AgBiOSe [P4/nmm], -3% biaxial strain in the (110) plane by r2SCAN meta-GGA => strain energy Es 17.31 meV atom⁻¹, mean biaxial stress (tension positive) -5.082 GPa
Ru4FeMnTa2 [I4/mmm] by HSE12s => incompressibility 251 GPa
Ga2Rh4Ba2AsP [Amm2] by HISS+SOC => calculated energy band gap 0.00 eV
Al2Ga2Sr2TeS7 [Cm], -2.4% [100] uniaxial strain by r2SCAN meta-GGA (remark: without LO-TO splitting) => top zone-centre optical mode 467 cm⁻¹
ordered CdS0.4Te0.6 [R3m] by PET-OMat-S (machine-learned potential) => volume 32.1 Å³/atom
CdInGaSnAs4 [I-4] by DFT-LDA => enthalpy of formation -0.17 eV atom⁻¹
TaLaSr2O6 [R-3], using the Ca2LaTaO6 cell parameters by SevenNet-0 (machine-learned potential) (remark: without LO-TO splitting) => top zone-centre optical mode 795 cm⁻¹
Si2Al [P4/mmm], using the Ga2Al cell parameters by HSE06 hybrid DFT => calculated energy band gap 0.00 eV
In4AlPSb4 [R3m] by SevenNet-l3i5 (machine-learned potential) => c44 13.17 GPa, Poisson's ratio (Voigt–Reuss–Hill average) 0.342, HV (empirical estimate) 2.178 GPa, vL (polycrystal) 3.448 km s⁻¹, polycrystalline transverse sound velocity 1.690 km s⁻¹, Debye temperature from elastic wave velocities 176.1 K
TaNb3AsBi3 [Pmm2] by WC => near-Fermi-level density of states (DOS, window half-width ≈ 0.2 eV) 0.288 states/eV per atom
CuNa5O2Te [P4/mmm] by QSGW => calculated lowest direct bandgap 4.270 eV
SnCu2SiO6 [Pmm2], [100]–[010] shear strain: +2.25% by N12 (remark: not the ground state) => maximum local spin moment 0.578 μ_B, strain energy Es 0.417 meV atom⁻¹, shear stress τ 0.429 GPa